Calculated properties

| compound | case | functional | remark | BE of occupied level 20 (levels counted from the highest, degeneracies grouped) [eV] | BE of occupied level 21 (levels counted from the highest, degeneracies grouped) [eV] | BE of occupied level 22 (levels counted from the highest, degeneracies grouped) [eV] |
|---|---|---|---|---|---|---|
| gaseous Sn(hmds)2 | name: bis(bis(trimethylsilyl)amido)tin | G0W0@ωB97X-D3(BJ)//ωB97X-D3(BJ) | not checked against measurements | 22.4 | 22.7 | 24.4 |